With r2SCAN, we obtain for ZrNiRhPd [Pmmm] a unscreened plasma energy of free electrons of 4.27 eV, a least unscreened plasma energy over polarisations of 4.01 eV, a lowest plasmon of 9.24 eV, a sunlight absorbed by an opaque piece of 44 %, a daylight through a 10 nm film of 9 % and a width of hyperbolic range of 0.00 eV.
Calculations on tetragonal Ti2CrIr2PdAl2 [P-4m2, No. 115] with r2SCAN yield a unscreened plasma energy of free electrons of 3.19 eV, a least unscreened plasma energy over polarisations of 3.10 eV, a lowest plasmon of 19.31 eV, a sunlight absorbed by an opaque piece of 49 %, a daylight through a 10 nm film of 22 % and a width of hyperbolic range of 0.00 eV.
Calculations on tetragonal MgCu4Zn2 [I4/mmm, No. 139] with r2SCAN yield a unscreened plasma energy of free electrons of 7.09 eV, a least unscreened plasma energy over polarisations of 6.92 eV, a lowest plasmon of 12.04 eV, a plasmonic quality −ε1/ε2 at 633 nm of 1.4, a sunlight absorbed by an opaque piece of 21 % and a daylight through a 10 nm film of 27 %.
Calculations on orthorhombic Zr3PN [Cmcm, No. 63] with r2SCAN yield a unscreened plasma energy of free electrons of 3.14 eV, a least unscreened plasma energy over polarisations of 2.09 eV, a lowest plasmon of 18.87 eV, a plasmonic quality −ε1/ε2 at 633 nm of 0.08, a sunlight absorbed by an opaque piece of 43 % and a daylight through a 10 nm film of 25 %.
Calculations on monoclinic BaMgGa2 [P2_1/m, No. 11] with r2SCAN yield a unscreened plasma energy of free electrons of 2.65 eV, a least unscreened plasma energy over polarisations of 1.33 eV, a lowest plasmon of 10.37 eV, a sunlight absorbed by an opaque piece of 48 %, a daylight through a 10 nm film of 28 % and a width of hyperbolic range of 0.00 eV.
Calculations on Ba2Zn6Si3 [P-62m] with r2SCAN yield a unscreened plasma energy of free electrons of 2.70 eV, a least unscreened plasma energy over polarisations of 1.89 eV, a lowest plasmon of 11.80 eV, an interband onset of 0.40 eV, a sunlight absorbed by an opaque piece of 50 % and a daylight through a 10 nm film of 16 %.
With r2SCAN, we obtain for tetragonal Hf8Pd3Zn [P4/mmm, No. 123] a unscreened plasma energy of free electrons of 3.72 eV, a least unscreened plasma energy over polarisations of 3.09 eV, a lowest plasmon of 13.36 eV, a plasmonic quality −ε1/ε2 at 633 nm of 0.03, a sunlight absorbed by an opaque piece of 43 % and a daylight through a 10 nm film of 21 %.
Calculations on hexagonal ScZr3Ti2 [P-62m, No. 189] with r2SCAN yield a unscreened plasma energy of free electrons of 2.15 eV, a least unscreened plasma energy over polarisations of 1.87 eV, a lowest plasmon of 9.08 eV, a sunlight absorbed by an opaque piece of 39 %, a daylight through a 10 nm film of 17 % and a width of hyperbolic range of 0.00 eV.
Calculations on Ce3Al [P63/mmc] with r2SCAN yield a unscreened plasma energy of free electrons of 1.86 eV, a least unscreened plasma energy over polarisations of 1.24 eV, a lowest plasmon of 11.84 eV, a plasmonic quality −ε1/ε2 at 633 nm of 0.22, a sunlight absorbed by an opaque piece of 36 % and a daylight through a 10 nm film of 17 %.
Calculations on hexagonal BaAuSb [P-6m2, No. 187] with r2SCAN+rVV10 yield a unscreened plasma energy of free electrons of 1.43 eV, a least unscreened plasma energy over polarisations of 0.74 eV, a lowest plasmon of 10.70 eV, a sunlight absorbed by an opaque piece of 59 %, a daylight through a 10 nm film of 26 % and a width of hyperbolic range of 0.00 eV.
Calculations on tetragonal BaNiSi3 [I4mm, No. 107] with r2SCAN yield a unscreened plasma energy of free electrons of 4.56 eV, a least unscreened plasma energy over polarisations of 3.29 eV, a lowest plasmon of 13.72 eV, a sunlight absorbed by an opaque piece of 43 %, a daylight through a 10 nm film of 25 % and a width of hyperbolic range of 0.00 eV.
Calculations on Nb2Au [P4/nmm] with r2SCAN yield a unscreened plasma energy of free electrons of 4.59 eV, a least unscreened plasma energy over polarisations of 4.54 eV, a lowest plasmon of 11.63 eV, a sunlight absorbed by an opaque piece of 41 %, a daylight through a 10 nm film of 17 % and a width of hyperbolic range of 0.00 eV.
Calculations on orthorhombic WRuP [Pnma, No. 62] with r2SCAN yield a unscreened plasma energy of free electrons of 3.23 eV, a least unscreened plasma energy over polarisations of 2.85 eV, a sunlight absorbed by an opaque piece of 45 %, a daylight through a 10 nm film of 14 %, a width of hyperbolic range of 0.00 eV and a mean interband ε2 from 800 to 2500 nm of 29.
With r2SCAN, we obtain for rhombohedral Ca3Pd7Ga2 [R-3m, No. 166] a unscreened plasma energy of free electrons of 3.39 eV, a least unscreened plasma energy over polarisations of 2.84 eV, a lowest plasmon of 8.76 eV, a plasmonic quality −ε1/ε2 at 633 nm of 0.41, a sunlight absorbed by an opaque piece of 37 % and a daylight through a 10 nm film of 29 %.
With r2SCAN, we obtain for orthorhombic Nb3Ru3Ir2 [Pmmm, No. 47] a unscreened plasma energy of free electrons of 5.07 eV, a least unscreened plasma energy over polarisations of 4.22 eV, a lowest plasmon of 12.70 eV, a sunlight absorbed by an opaque piece of 36 %, a daylight through a 10 nm film of 12 % and a width of hyperbolic range of 0.00 eV.
Calculations on tetragonal BaMgCuGe2 [I-4m2, No. 119] with r2SCAN yield a unscreened plasma energy of free electrons of 4.00 eV, a least unscreened plasma energy over polarisations of 3.59 eV, a lowest plasmon of 12.64 eV, a sunlight absorbed by an opaque piece of 52 %, a daylight through a 10 nm film of 31 % and a width of hyperbolic range of 0.00 eV.
With r2SCAN, we obtain for orthorhombic Co5Ni [Cmmm, No. 65] a unscreened plasma energy of free electrons of 7.29 eV, a least unscreened plasma energy over polarisations of 7.14 eV, a lowest plasmon of 12.00 eV, a plasmonic quality −ε1/ε2 at 633 nm of 0.56, a sunlight absorbed by an opaque piece of 28 % and a daylight through a 10 nm film of 23 %.
Calculations on cubic La2NiRh [Fm-3m, No. 225] with r2SCAN yield a unscreened plasma energy of free electrons of 4.96 eV, a lowest plasmon of 11.07 eV, a sunlight absorbed by an opaque piece of 43 %, a daylight through a 10 nm film of 22 % and a mean interband ε2 from 800 to 2500 nm of 23.
With r2SCAN, we obtain for trigonal Zn8GaAl6 [P-3, No. 147] a unscreened plasma energy of free electrons of 7.09 eV, a least unscreened plasma energy over polarisations of 7.04 eV, a lowest plasmon of 13.94 eV, a plasmonic quality −ε1/ε2 at 633 nm of 1.7, a sunlight absorbed by an opaque piece of 13 % and a daylight through a 10 nm film of 9 %.
With r2SCAN, we obtain for orthorhombic Ti2Zn3Ga [Pmm2, No. 25] a unscreened plasma energy of free electrons of 3.10 eV, a least unscreened plasma energy over polarisations of 2.32 eV, a lowest plasmon of 15.46 eV, a sunlight absorbed by an opaque piece of 48 %, a daylight through a 10 nm film of 32 % and a width of hyperbolic range of 0.00 eV.
Calculations on tetragonal BaTiPt [P4/nmm, No. 129] with r2SCAN yield a unscreened plasma energy of free electrons of 3.21 eV, a least unscreened plasma energy over polarisations of 2.51 eV, a lowest plasmon of 10.07 eV, a sunlight absorbed by an opaque piece of 52 %, a daylight through a 10 nm film of 30 % and a width of hyperbolic range of 0.00 eV.
Calculations on tetragonal La2MgAu4Sn3 [P-4m2, No. 115] with r2SCAN yield a unscreened plasma energy of free electrons of 4.17 eV, a least unscreened plasma energy over polarisations of 3.91 eV, a lowest plasmon of 11.82 eV, a sunlight absorbed by an opaque piece of 44 %, a daylight through a 10 nm film of 25 % and a width of hyperbolic range of 0.00 eV.
Calculations on rhombohedral Sc4Ni2PtCu [R-3m, No. 166] with r2SCAN yield a unscreened plasma energy of free electrons of 4.58 eV, a least unscreened plasma energy over polarisations of 4.49 eV, a lowest plasmon of 13.11 eV, a plasmonic quality −ε1/ε2 at 633 nm of 0.32, a sunlight absorbed by an opaque piece of 40 % and a daylight through a 10 nm film of 47 %.
With r2SCAN, we obtain for tetragonal Y2Pd5Cu2Zn [P4/mbm, No. 127] a unscreened plasma energy of free electrons of 3.36 eV, a least unscreened plasma energy over polarisations of 2.71 eV, a lowest plasmon of 10.16 eV, a plasmonic quality −ε1/ε2 at 633 nm of 0.25, a sunlight absorbed by an opaque piece of 39 % and a daylight through a 10 nm film of 24 %.
With r2SCAN, we obtain for orthorhombic La6Mg5Ag [Cmmm, No. 65] a unscreened plasma energy of free electrons of 2.76 eV, a least unscreened plasma energy over polarisations of 2.67 eV, a lowest plasmon of 4.88 eV, a width of clear window above plasmon of 0.00 eV, a plasmonic quality −ε1/ε2 at 633 nm of 0.53 and a sunlight absorbed by an opaque piece of 39 %.
With r2SCAN, we obtain for monoclinic Ni6Zn5Al [P2/m, No. 10] a unscreened plasma energy of free electrons of 6.22 eV, a least unscreened plasma energy over polarisations of 5.17 eV, a lowest plasmon of 15.24 eV, a plasmonic quality −ε1/ε2 at 633 nm of 0.62, a sunlight absorbed by an opaque piece of 37 % and a daylight through a 10 nm film of 37 %.
Calculations on monoclinic Ca2YScTe4 [P2/m, No. 10] with r2SCAN+rVV10 yield a unscreened plasma energy of free electrons of 3.64 eV, a least unscreened plasma energy over polarisations of 2.91 eV, a lowest plasmon of 15.43 eV, a sunlight absorbed by an opaque piece of 66 %, a daylight through a 10 nm film of 81 % and a width of hyperbolic range of 0.12 eV.
Calculations on orthorhombic Sr2AlGe3 [Fmmm, No. 69] with r2SCAN yield a unscreened plasma energy of free electrons of 4.19 eV, a least unscreened plasma energy over polarisations of 2.28 eV, a lowest plasmon of 12.78 eV, a sunlight absorbed by an opaque piece of 48 %, a daylight through a 10 nm film of 36 % and a width of hyperbolic range of 0.00 eV.
With r2SCAN, we obtain for orthorhombic CaMgCu2 [Pnma, No. 62] a unscreened plasma energy of free electrons of 4.29 eV, a least unscreened plasma energy over polarisations of 2.84 eV, a lowest plasmon of 11.20 eV, a plasmonic quality −ε1/ε2 at 633 nm of 1.8, a sunlight absorbed by an opaque piece of 22 % and a daylight through a 10 nm film of 40 %.
With r2SCAN, we obtain for YMg2Sn2 [P4/mmm] a unscreened plasma energy of free electrons of 4.82 eV, a least unscreened plasma energy over polarisations of 4.00 eV, a lowest plasmon of 12.87 eV, a plasmonic quality −ε1/ε2 at 633 nm of 0.12, a sunlight absorbed by an opaque piece of 40 % and a daylight through a 10 nm film of 22 %.
With r2SCAN, we obtain for Ca2Cu4ZnGa3 [P-4m2] a unscreened plasma energy of free electrons of 6.05 eV, a least unscreened plasma energy over polarisations of 5.51 eV, a lowest plasmon of 12.71 eV, a plasmonic quality −ε1/ε2 at 633 nm of 1.1, a sunlight absorbed by an opaque piece of 25 % and a daylight through a 10 nm film of 32 %.
With r2SCAN, we obtain for Mg3Au2Zn9 [Immm] a unscreened plasma energy of free electrons of 6.28 eV, a least unscreened plasma energy over polarisations of 5.94 eV, a lowest plasmon of 11.97 eV, a plasmonic quality −ε1/ε2 at 633 nm of 0.95, a sunlight absorbed by an opaque piece of 22 % and a daylight through a 10 nm film of 19 %.